Calculated properties

According to strained cells' levels (r²SCAN, without spin-orbit coupling), Au1 Na2 P1 (Cmcm, #63) has a hole deformation potential Ξ_h of 2.3 eV.
According to strained cells' levels (r²SCAN, without spin-orbit coupling), Bi2MgTe4 (R-3m) has a hole deformation potential Ξ_h of 4.7 eV.
According to strained cells' levels (r²SCAN, without spin-orbit coupling), Ga1 P1 S1 Zn1 (R3m, #160) has a hole deformation potential Ξ_h of 3.0 eV.
At the strained cells' levels (r²SCAN, without spin-orbit coupling) level, Nb2 Si1 Te4 (P-1, #2) shows a hole deformation potential Ξ_h of 1.6 eV.
At the strained cells' levels (r²SCAN, without spin-orbit coupling) level, Rh1 Sb1 Se1 (P2_13, #198) shows a hole deformation potential Ξ_h of 1.7 eV.
At the strained cells' levels (r²SCAN, without spin-orbit coupling) level, chalcopyrite AgGaSe2 (I-42d) shows a hole deformation potential Ξ_h of 2.6 eV.
According to strained cells' levels (r²SCAN, without spin-orbit coupling), Bi1 Lu1 Te3 (R3m, #160) has a hole deformation potential Ξ_h of 3.8 eV.
According to strained cells' levels (r²SCAN, without spin-orbit coupling), Cd2ZnTe3 (Cc) has a hole deformation potential Ξ_h of 2.1 eV.
At the strained cells' levels (r²SCAN, without spin-orbit coupling) level, Cu2 Se3 Te1 (Cc, #9) shows a hole deformation potential Ξ_h of 1.5 eV.
According to strained cells' levels (r²SCAN, without spin-orbit coupling), TaRhSn (F-43m) has a hole deformation potential Ξ_h of 1.6 eV.
At the strained cells' levels (r²SCAN, without spin-orbit coupling) level, Nb1 O4 Ta1 (C2/m, #12) shows a hole deformation potential Ξ_h of 2.5 eV.
At the strained cells' levels (r²SCAN, without spin-orbit coupling) level, In2TeSe2 (I41md) shows a hole deformation potential Ξ_h of 1.0 eV.
According to strained cells' levels (r²SCAN, without spin-orbit coupling), Rb2 S3 Si1 (C2/m, #12) has a hole deformation potential Ξ_h of 1.3 eV.
According to strained cells' levels (r²SCAN, without spin-orbit coupling), Cd2 S4 Si1 (I-42m, #121) has a hole deformation potential Ξ_h of 0.3 eV.
At the strained cells' levels (r²SCAN, without spin-orbit coupling) level, Hg1 Mg1 Te2 (I-42d, #122) (temperature: 600, bands: hse06, carriers: holes, doping: 19) shows a hole deformation potential Ξ_h of 1.0 eV.
According to strained cells' levels (r²SCAN, without spin-orbit coupling), potassium monophosphide (P2_12_12_1, #19) has a hole deformation potential Ξ_h of 1.2 eV.
At the strained cells' levels (r²SCAN, without spin-orbit coupling) level, Mg4GeSi (R-3m) (temperature: 300, bands: hse06, carriers: holes, doping: 19) shows a hole deformation potential Ξ_h of 3.0 eV.
At the strained cells' levels (r²SCAN, without spin-orbit coupling) level, Ga1 In3 P4 (P-43m, #215) shows a hole deformation potential Ξ_h of 1.9 eV.
According to strained cells' levels (r²SCAN, without spin-orbit coupling), S2 Sc2 Se1 (C2/m, #12) (temperature: 300, bands: hse06, carriers: holes, doping: 19) has a hole deformation potential Ξ_h of 2.0 eV.
At the strained cells' levels (r²SCAN, without spin-orbit coupling) level, Na2CdTeS (P3m1) shows a hole deformation potential Ξ_h of 1.9 eV.
At the strained cells' levels (r²SCAN, without spin-orbit coupling) level, As1 Au1 Na2 (Cmcm, #63) shows a hole deformation potential Ξ_h of 4.1 eV.
At the strained cells' levels (r²SCAN, without spin-orbit coupling) level, B1 Ca3 O3 P1 (P6_3/mmc, #194) shows a hole deformation potential Ξ_h of 3.0 eV.
According to strained cells' levels (r²SCAN, without spin-orbit coupling), Cl1 O2 Sb1 Zn1 (P2_1/m, #11) has a hole deformation potential Ξ_h of 1.9 eV.
At the strained cells' levels (r²SCAN, without spin-orbit coupling) level, Na1 P2 (C2/m, #12) shows a hole deformation potential Ξ_h of 1.2 eV.
According to strained cells' levels (r²SCAN, without spin-orbit coupling), silicon monotelluride (Cmc2_1, #36) has a hole deformation potential Ξ_h of 1.9 eV.
At the strained cells' levels (r²SCAN, without spin-orbit coupling) level, SnSi2S6 (C2/c) shows a hole deformation potential Ξ_h of 0.8 eV.
At the strained cells' levels (r²SCAN, without spin-orbit coupling) level, Al1 Cu1 Te4 Zn2 (I-42m, #121) shows a hole deformation potential Ξ_h of 1.7 eV.
According to strained cells' levels (r²SCAN, without spin-orbit coupling), Ga4Se3 (Pnnm) (temperature: 300, bands: hse06, carriers: holes, doping: 19) has a hole deformation potential Ξ_h of 3.0 eV.
At the strained cells' levels (r²SCAN, without spin-orbit coupling) level, Cd2 Hg1 Te3 (Cc, #9) shows a hole deformation potential Ξ_h of 2.4 eV.
According to strained cells' levels (r²SCAN, without spin-orbit coupling), Ca3 Se4 Sn1 (P4/mmm, #123) has a hole deformation potential Ξ_h of 2.7 eV.
At the strained cells' levels (r²SCAN, without spin-orbit coupling) level, cadmium cyanamide (R-3m, #166) shows a hole deformation potential Ξ_h of 1.3 eV.
According to strained cells' levels (r²SCAN, without spin-orbit coupling), Ge3 Li1 Sb1 Te5 (R3m, #160) (temperature: 600, bands: hse06, carriers: holes, doping: 19) has a hole deformation potential Ξ_h of 4.0 eV.